Computed values

Calculations on monoclinic Mg2Cd2Te3Se (C2, #5) with Meep, on r2SCAN+rVV10 with the gap of HSE06 yield a flat-lens zone efficiency at λ = 633 nm of 65.4 %.